Calculations on the band of the bend of OH bonded to Si (the lower in wavenumber of 2 such; one mode per cell) at the reacting site after the step Ge-O-H* + Hf(NMe2)4 → Ge-O-Hf(NMe2)3* + HNMe2 (earlier: GeCl4 binds at O-H and loses Cl as HCl, then H2O replaces the grafted group's Cl with OH, releasing HCl (three times)) on α-cristobalite SiO2(101) with 4.9 single silanols per nm² (1.6 nm² cell) with r2SCAN+rVV10 (remark: the product may have lower forms) yield a weight of the assigned motion in the band of 75 %.